Computed values

crystal  symmetry  method  result
triclinic C18H18N2O6  P-1, #2  r2SCAN+rVV10  2p-projected electron count per C site in the occupied bands 2.7; C 2p-band center vs. VBM (occupied states) -4.74 eV; 1s-projected electron count per H site in the occupied bands 0.7; H 1s-band center vs. VBM (occupied states) -5.32 eV; 2p-projected electron count per O site in the occupied bands 4.7; O 2p-band center vs. VBM (occupied states) -3.16 eV
MgUF6  Fm-3m  r2SCAN+U  total magnetic moment per atom 0.25 μB/atom
orthorhombic RhNbTe4  Pmn2_1, #31  r2SCAN+rVV10  Rh 4d contribution to N(EF) in states per eV per Rh atom 0.040; Nb 4d contribution to N(EF) in states per eV per Nb atom 0.40; Te 5s contribution to N(EF) in states per eV per Te atom 0.004; Te 5p contribution to N(EF) in states per eV per Te atom 0.092
rhombohedral YLi2RbBr6  R3, #146  r2SCAN+rVV10 shifted to the HSE06 gap  optical absorption edge at 1 μm⁻¹ (direct transitions only) 5.55 eV; calculated optical absorption onset relative to Eg 0.02 eV; optical absorption edge at 10 μm⁻¹ (direct transitions only) 5.60 eV; direct absorption coefficient at 589 nm 0.00 per μm; ideal PCE at 0.5 μm absorber thickness (direct transitions only) 0.0 %
A15 V3As  -  r2SCAN  ⟨V_Bader⟩(V) 11.2 Å^3; ⟨V_Bader⟩(As) 18.4 Å^3
tetragonal PtIr2Ni  I-4m2, #119  r2SCAN  total magnetic moment per atom 0.26 μB/atom
tetragonal PtMnTi2C  P4/mmm, #123  r2SCAN  electronic DOS at the Fermi energy 0.76 per eV per atom
tetragonal ZnIr4Sr2Ge3  P-4m2, #115  r2SCAN  plasma energy 3.58 eV; √⟨v_F²⟩ 5.22 ×10⁵ m/s; ρλ 20.4 ×10⁻¹⁶ Ω m²; minimum plasma energy ħω_p 2.91 eV; maximum Drude plasma frequency 3.87 eV; ρ × λ (best axis) 17.4 ×10⁻¹⁶ Ω m²